DFT results

compound & space group & functional & calculated energy band gap [eV] \\
\hline
PaRu2In & Fm-3m & r2SCAN meta-GGA & 0.00 \\
Ba2CoO4 & I4/mmm & r2SCAN meta-GGA & 0.00 \\
CaScSb & P4/nmm & r2SCAN+rVV10 & 0.00 \\
CaAg2In & Fm-3m & r2SCAN meta-GGA & 0.00 \\